First-principles data

[HISS] single N₂ molecule in an interstitial position in amorphous InGaZnO₄ cooled from the melt at 270 K/ps (remark: a learned potential made the glass; not checked against measurements; a lower hop is often missed; one hop doesn't show how mobile it is): std. dev. among sites neighboring voids of the lowest single-hop Ea for N₂ migration (charge 0) = 1.05 eV
[PBEsol ΔSCF on r²SCAN+rVV10 geometries] bare InP(110), O atom (bonded to P of the surface; accepting an H bond from O) of reacted H2O2 (split into O (on P) and H2O (on In)), coverage 0.68 per nm² (remark: its lab check passed, but had no case like this; other products may be lower): binding energy Eb of the oxygen 1s level with respect to the vacuum level of the surface without adsorbates (calibrated to one measured line) = 534.83 eV
[r2SCAN] cubic GaAs, Rh dopant on a Ga site, lowest-energy structure taken separately for each charge (remark: the spin is unsure): P_min (q = 0), lowest principal value of the elastic dipole tensor Pij (P > 0 for expansion) = -4.5 eV, intermediate eigenvalue of the elastic dipole tensor in charge state 0 (positive for lattice expansion) = 0.7 eV, P1 in the 0 charge state (elastic dipole principal values ordered P1 ≥ P2 ≥ P3, positive for dilatation of the crystal) = 0.7 eV
[r²SCAN ΔSCF on r²SCAN+rVV10 geometries] α-cristobalite SiO2(101) with 4.9 single silanols per nm², C atom (in C4H12NOSi; bonded to 2 H, N and C; one of 2 alike) of the adsorbed product of the step O-SiH2(NEt2)* + N2O → O-SiH(NEt2)(OH)* + N2 (earlier: SiH2(NEt2)2 binds at O-H and loses NEt2 as HNEt2), coverage 0.61 per nm² (remark: not checked against measurements; the product may have lower forms): C 1s binding energy shift relative to the C bonded to 2 H, N and C in SiH2(NEt2)2 vapor = -0.19 eV
[PBEsol on HSE06 geometries] a-Al₂O₃-coated a-In₃GaZn₂O₈, O vacancy with added H (charge +3; 4.7 Å into the amorphous Al2O3 from the interface; nearest its centre are H at 0.0 Å, O at 1.0 Å and O at 2.1 Å) in a stack (remark: atoms' shifts narrowly missed their lab check; one small model of the interface; includes a wider rearrangement of the stack; atoms move off their sites; the passivant doesn't stay bonded at the defect): initial-state Al 2p BE with the defect minus that without it, for one atom 3.3 Å from the defect center = 0.54 eV, initial-state Al 2p BE with the defect minus that without it, for one atom 3.4 Å from the defect center = 0.39 eV, initial-state O 1s BE with the defect minus that without it, for one atom 3.4 Å from the defect center = 0.38 eV
[harmonic transition-state theory on rev-vdW-DF2] the reaction Ru(dmpd)2* + H* → Ru(dmpd)* + Hdmpd* on Ru(0001) precovered with 10.1 H per nm², 1.59 nm² cell, Hdmpd: 2,4-dimethyl-1,3-pentadiene, dmpd: 2,4-dimethylpentadienyl (remark: this method missed its lab check on clean surfaces' barriers; the barrier may be far too high, as the path may not begin at the reactant's lowest pose; the layer rearranges into a higher form than its reference, and a lower one may exist; the search may have missed a lower arrangement of the layer; the path may rise further; a lower path may have been missed; only an estimate, as no saddle converged; may be too fast, as any rise to the separated fragments isn't counted): log10(kf/s⁻¹) at 200 °C, per site at unit coverages = 0.1, log10(kf/s⁻¹) at 300 °C, per site at unit coverages = 2.2
[HSE06 at r²SCAN's lattice] HfO₂ (space group Pca2₁, #29), Si dopant on a Hf site next to an O interstitial, charge +2, at a 3-fold site of O, C1 symmetry, local vibrational mode: the 3rd highest of 4 (remark: its lab check passed, but had no case like this): mode frequency (harmonic) = 893 cm^-1
[RPBE//r²SCAN+rVV10] hydroxylated (0001) surface of hexagonal La₂O₃ with 10.0 OH groups per nm², reaction O-H* + ZnEt2 → O-ZnEt* + C2H6 (first ligand exchange), 1.20 nm² surface cell (remark: not checked against measurements): E_ads of the unreacted molecule (negative = bound) = 0.47 eV, net reaction energy including product desorption, from separated reactants to separated products = -0.97 eV, energy of reaction from isolated reactants to adsorbed products, before any product desorbs = -0.72 eV, desorption energy of the gaseous product = -0.25 eV
[r²SCAN+rVV10] a-Y₂O₃, reaction Y-O + H2 → Y-H + H-O of one molecule with one Y-O bond, for cleavage of one 2.29 Å bond selected for a low transition-state energy, where the attacked Y has 6 O neighbors and the departing O has 3 Y neighbors, with angles of 104° and 151° to the bond at that O (remark: barely checked against measurements; a learned potential made the glass; probably about 0.2 eV too low, to judge by coupled cluster on molecules; the search is unsure in glasses with a metal; the attacked bond doesn't fully break): transition-state energy relative to the gas-phase molecule and pristine glass = 0.26 eV
[LAK ΔSCF on r²SCAN geometries] Ga-Zn-O in the amorphous phase (Ga:Zn at. ratio 2:1), Ga atom (with a share of the trapped electrons; neighbours O at 1.84, 1.91 and 2.28 Å; nearest metal Zn at 2.36 Å; 3.2 Å from the defect) at interstitial H (charge -1; as a hydroxyl; nearest metals Ga at 2.4 Å, Zn at 2.5 Å, Zn at 2.6 Å, Zn at 2.6 Å and Ga at 2.7 Å) (remark: not checked against measurements; a learned potential made the glass; metals trap two of the electrons; includes a lasting rearrangement of the glass; without the cell's charged background, about 0.2 eV higher per unit of positive charge): Ga 2p core-level binding energy shift relative to the Ga average in the defect-free film = -0.36 eV
[ωB97X-D3(BJ)] gas-phase ligand exchange Ni(acac)2 + Si2H6 → NiH(acac) + CH3C(O)CHC(CH3)OSiH2SiH3, acac: acetylacetonate: length of the new nickel–hydrogen bond in the first reaction product = 1.53 angstrom, Mayer bond order (MBO) of the newly formed Ni–H bond in the first product = 0.98, Hirshfeld stockholder charge on the first product's nickel atom = 0.32 e, length of the new silicon–oxygen bond in the second reaction product = 1.70 angstrom, second-product Mayer bond order for the newly created Si–O bond = 1.09, Hirshfeld charge of the reaction-site Si atom in the second product = 0.28 e
[PBEsol on rescaled r²SCAN geometries] AuAl₂ (space group Fm3̄m, #225), one Br atom captured by the Al monovacancy (remark: not checked against measurements; the lowest interstitial has a host atom off its site, which may take a high barrier to reach; in the undisturbed crystal it would dissolve less, bind to vacancies much more strongly and perhaps move faster): log₁₀ cv for 50% Br trapping at 100 °C (cv in vacancies per host atom) = -35.6, log₁₀ cv for 50% Br trapping at 400 °C (cv in vacancies per host atom) = -19.6, log₁₀ cv for 50% Br trapping at 800 °C (cv in vacancies per host atom) = -12.2
[rev-vdW-DF2] SiH₃N(CH₃)₂_ad → N(CH₃)₂_ad + SiH₃_ad on Br-precovered TaSi₂(101̄2) (Si-term., 7.9 Br_ad/nm²), surface cell area 1.53 nm² (remark: this method missed its lab check on clean surfaces' barriers; the layer has a lower arrangement that the search missed; the saddle has no imaginary mode on a rigid slab; the surface itself rearranges; the layer rearranges into a higher form than its reference, and a lower one may exist; may include a further rebuilding of the surface; a lower path, on which other bonds change too, may exist; it binds differently on the clean surface): TS energy shift, covered minus clean surface, gas-referenced = 4.43 eV
[r2SCAN] theta-Al₂O₃ (space group C2/m, #12), F dopant on an O site next to a Hf dopant on an Al site, lowest-energy structure taken separately for each charge (remark: not checked against measurements): V_rel (q = 0) = 13.2 Å^3, formation energy sensitivity to equibiaxial tensile strain in the (001) plane for the defect with charge 0, ∂E_form/∂ε = -286 meV/%, ∂E_form/∂ε for [100] uniaxial loading with free lateral relaxation, tensile strain positive, charge 0 = -101 meV/%
[RPBE//r²SCAN+rVV10] GaF3(01-12) at its fivefold site, reaction Ga(acnac)3* → Ga vacancy + Ga(acnac)3(g) (acnac = 4-iminopent-2-en-2-olate) at a top Ga atom (originally bonded to 5 F), 2.01 nm² cell (remark: not checked against measurements; a state may be metastable): energy to desorb the etch product = 0.20 eV
[HISS] an Al dangling bond (backed by three N) with Si in place of the Al near the interface of Si3N4 on the polar faces of Al0.25Ga0.75N, 0.7 Å into the Al0.25Ga0.75N from interface 1, the metal face, (0001), of Al0.25Ga0.75N against Si3N4 (remark: one site in one model; one charge is only metastable; the carrier is trapped on other atoms nearby; the same calculation in HSE06 missed its lab check): 0/-1 CTL relative to the Al₀.₂₅Ga₀.₇₅N VBM = 4.94 eV, -1/-2 CTL relative to the Al₀.₂₅Ga₀.₇₅N VBM = 5.12 eV